Simulation summary

PBE+D3(BJ) gives SnSSe (C2/m, No. 12) a volume of 24 Å3/atom. RPBE predicts that the Ni-Cu-Al compound NiCuAl (P3m1, No. 156) (remark: doubtful: it includes the strain energy of another functional's geometry) has a ΔEf of -0.1 eV atom⁻¹. DFT-PBEsol predicts that the Ni-Pd compound NiPd (P4/nmm, No. 129) (superlattice, 2/2 stacking) has a volume of 13 Å3/atom. DFT-r2SCAN predicts that a two-dimensional structure of BiSbSe₃ (parallel bilayer, Se-on-Se stacking) (remark: doubtful) has an E_vac − E_VBM of 5.7 eV. r²SCAN+rVV10 gives PdNiGeSi (Pm) a volume of 14 Å3/atom. r²SCAN+rVV10 predicts that WMoCSi (P3m1, No. 156) has a density of states within about 0.4 eV of the Fermi energy of 0.393 states/eV per atom. PBE+D3(BJ) gives a two-dimensional structure of MgCl₂ (magnesium chloride) (parallel bilayer, Cl-on-Mg stacking) a length of lattice vector a of 3.625 Å, a ⟨dNN⟩ of 2.506 Å, a geometric thickness (center to center of the outermost atoms) of 8.644 Å and an interlayer separation d (center to center) of 5.884 Å. PET-OMat-S (machine-learned potential) gives AgGaSeTe (P3m1, No. 156) a volume of 23 Å3/atom. MACE-MPA-0 (machine-learned potential) gives the Y-Mn-Ni-Co compound Y₂MnNiCo₂ (Pmna, No. 53) (superlattice, 2/2 stacking) a ΔEf of -0.2 eV atom⁻¹. DFT (LDA) predicts that a two-dimensional structure of Ti₂Te₂P (double layer, interlayer rotation 180°, Te–Te eclipsed across the interface) has a density of states within about 0.2 eV of the Fermi energy of 0.475 states/eV per atom. DFT-PBE gives CoPtNi4Cu2 (P3m1) (2 + 2 superlattice) (remark: doubtful: differences from other cells or methods may come from unequal k-meshes, smearings or other settings) a net magnetic moment μ of 0.5 Bohr magnetons per atom. DFT-PBE predicts that ThCr2Si2-type SrCo₂P₂ has a net magnetic moment μ of 0.2 Bohr magnetons per atom. DFT (LDA) gives Sb₃AlAs₄ (Pmm2, No. 25) a density of states within about 0.4 eV of the Fermi energy of 0.270 states/eV per atom. PET-OMat-S (machine-learned potential) gives half-Heusler MnCoSb (F-43m) a volume of 16 Å3/atom. mBJ predicts that Al2SbAs (P-4m2) (1 + 1 superlattice) has an effective mass of electrons of 0.19 m₀. rigid-ion Morse (force field) gives Cu₂ScAlO₄ (copper scandium aluminum oxide) (P-6m2, No. 187) (superlattice, 2/2 stacking) a volume of 11 Å3/atom. DFT-r2SCAN gives In₂IBr (C2/m, No. 12) (superlattice, 2/2 stacking) a harmonic mean of the directional hole effective masses of 0.323 m₀. PBE+D3(BJ) predicts that Sn₂S₂TeSe (P3m1, No. 156) (superlattice, 2/2 stacking) has a volume of 25 Å3/atom. HSE06@PBE gives a two-dimensional structure of MoTe₂ (molybdenum telluride) (parallel bilayer, Te-on-Te stacking) a calculated smallest valence-to-conduction band gap at the same k-point of 1.611 eV. PET-OMAD-S (machine-learned potential) gives Zr₂MoWGe₄Si₄ (Pmm2, No. 25) (superlattice, 1/1 stacking) a ΔEf of -0.3 eV atom⁻¹. DFT-PBE predicts that MnCrNi₂As₂ (manganese chromium nickel arsenide) (Pm, No. 6) (superlattice, 2/2 stacking) has a calculated band gap of 0.0 eV. MACE-MPA-0 (machine-learned potential) gives PdPtSi2 (Pmn21) (2 + 2 superlattice) a volume of 15 Å3/atom. DFT-PBE gives the Co-Cu-Al-In compound Co₂Cu₂AlIn (P3m1, No. 156) (superlattice, 1/1 stacking) a volume of 14 Å3/atom. DFT-PBEsol gives Mg2CdZnSe2S2 (Cm) (4 + 4 superlattice) a volume of 19 Å3/atom.